Calculated properties

SiC [P63/mmc] by non-SCC DFTB (tight binding) → E − E(P63mc) 1118 meV atom⁻¹